When monoclinic antimony(III,V) oxide [C2/m] is calculated with r²SCAN+D3(BJ), the mean radius of the first coordination shell around the oxygen site is 1.969 Å.